First-principles data

1. Mo12Ge11Si13H (Pm), no spin: r²SCAN E_f -0.29 eV/atom